First-principles data

Os2Ru6ThLa3 [R-3m, No. 166] was studied in r²SCAN, where its volumetric mass density equals 11.93 g cm⁻³, its formation energy ΔEcp relative to the most competing phases equals 35 meV/atom, its atomisation energy per atom equals 6.16 eV/atom and its DOS(EF) equals 0.73 per eV per atom.

Within r2SCAN+U, VAl3O6 [P2/c, No. 13] is found to have a volumetric mass density of 4.24 g cm⁻³ and a formation energy ΔEcp relative to the most competing phases of 24 meV/atom.

Within r²SCAN, Al35BeC26As [Cm, No. 8] is found to have a volumetric mass density of 3.04 g cm⁻³, a formation energy ΔEcp relative to the most competing phases of 25 meV/atom and an atomisation energy per atom of 5.45 eV/atom.

Ta4Zr3Y4C8 [C2/m, No. 12] was studied in r²SCAN, where its volumetric mass density equals 7.88 g cm⁻³, its formation energy ΔEcp relative to the most competing phases equals 67 meV/atom, its atomisation energy per atom equals 7.31 eV/atom and its DOS(EF) equals 0.52 per eV per atom.

Within r²SCAN, NiCo9Fe5Si5 [Pmn21, No. 31] is found to have a volumetric mass density of 7.62 g cm⁻³, a formation energy ΔEcp relative to the most competing phases of 26 meV/atom, an atomisation energy per atom of 5.08 eV/atom and a DOS(EF) of 0.43 per eV per atom.

ThSc8N9 [P-3m1, No. 164] was studied in r²SCAN, where its volumetric mass density equals 5.53 g cm⁻³, its formation energy ΔEcp relative to the most competing phases equals 62 meV/atom, its atomisation energy per atom equals 6.58 eV/atom and its DOS(EF) equals 0.07 per eV per atom.

Ag2KSbS4 [I-42m, No. 121] was studied in r²SCAN, where its volumetric mass density equals 4.13 g cm⁻³ and its atomisation energy per atom equals 3.10 eV/atom.

Co2MnV [Fm-3m, No. 225] was studied in r²SCAN, where its volumetric mass density equals 7.83 g cm⁻³, its formation energy ΔEcp relative to the most competing phases equals -34 meV/atom, its atomisation energy per atom equals 4.53 eV/atom and its DOS(EF) equals 0.65 per eV per atom.

Within r²SCAN, CeN [Fm-3m, No. 225] is found to have a volumetric mass density of 7.81 g cm⁻³, a formation energy ΔEcp relative to the most competing phases of -165 meV/atom, an atomisation energy per atom of 6.08 eV/atom and a DOS(EF) of 0.88 per eV per atom. Experimentally, it has a density of 7.89 g/cm³ and a cohesive energy of 293 kcal/mol, or 6.35 eV per atom (six-coordinate structure).

Within r²SCAN, In2Mg3Si3O12 [P21/c, No. 14] is found to have a volumetric mass density of 4.18 g cm⁻³, a formation energy ΔEcp relative to the most competing phases of 23 meV/atom and an atomisation energy per atom of 5.65 eV/atom.

CdInAsS [R3m] was studied in r2SCAN+rVV10, where its volumetric mass density equals 5.20 g cm⁻³, its formation energy ΔEcp relative to the most competing phases equals 20 meV/atom and its atomisation energy per atom equals 3.08 eV/atom.

Within r²SCAN, ZrHfBa2N4 [P4/nmm, No. 129] is found to have a volumetric mass density of 6.89 g cm⁻³, a formation energy ΔEcp relative to the most competing phases of 0 meV/atom and an atomisation energy per atom of 5.96 eV/atom.